Calculated properties

According to DFT (PBEsol), the band of the Si-H stretch of SiH bonded to Ge and two Si (one mode per cell) at the reacting site after the step Si2H6(g) → Si2H5* + H* (at two bonded surface atoms (bare Ge and bare Ge)) on Si(110) with adsorbed H covering the rest of the surface (in-plane cell area of 1.3 nm²) (remark: the product may have lower forms) has a wave number (harmonic) of 2084 cm⁻¹.